Simulation summary

| compound | symmetry | method | electronic DOS in a window of about ±0.4 eV centered on the Fermi energy [states/eV per atom] |
|---|---|---|---|
| cubic Nb₄GaTe₈ | No. 216 | TM | 0.607 |